DFT results

## antifluorite Li2S (Fm-3m), (110) surface, 8.1 Å film
r²SCAN results
ionization potential (IP): 5.61 eV

## hexagonal HfC (P63/mmc, #194), (0001) facet, 4.6-Å-thick slab
PBE results
ionization potential (IP): 3.79 eV

## GaSe, sheet
PBEsol results
ionization potential (IP): 5.85 eV

## MgCdS2 (R3m), (11-20) surface, 8.1 Å film
HSEsol results
ionization potential (IP): 6.98 eV

## WS2, two-dimensional crystal
HSE06 results
ionization potential (IP): 6.08 eV

## cubic C (Fd-3m, #227), (110) facet, 5.0 Å film with H-terminated surfaces
BLYP results
ionization potential (IP): 3.59 eV

## trigonal ordered Mg0.5Zn0.5O (P3m1, #156), (11-20) facet, 8.2-Å-thick slab
revPBE results
ionization potential (IP): 5.62 eV

## orthorhombic Cd3SSeTe (Imm2, #44), (100) facet, 4.4-Å-thick slab
PBE0@PBE results
ionization potential (IP): 6.28 eV